Simulation summary

Formula & System & Method & Result \\
\hline
clean (101) face of TiO2 in the anatase structure & Hf atom (bonded to 4 Cl, and to 3 O of the surface) of intact adsorbed HfCl4, adsorbed at an areal density of 0.86/nm² & r²SCAN on r²SCAN+rVV10 geometries & net Bader charge of the hafnium atom in the ground state 2.50 e; Bader charge of Hf with the core hole (hole charge included) 2.54 e; screening electrons gained by the adsorbate with the core hole (Bader count, which overstates charge transfer) 0.42 \\
monoclinic HfO2 & barium atom occupying a hafnium lattice site paired with an oxygen vacancy (BaHf–VO), charge 0, on the O site with 3 Hf at 2.04 to 2.14 Å, atom: Hf with 6 O at 2.01 to 2.15 Å, 2.3 Å from the defect & r2SCAN & net Bader charge on Hf in the ground state 2.58 e; Δq_Bader(Hf) relative to the pristine bulk -0.07 e \\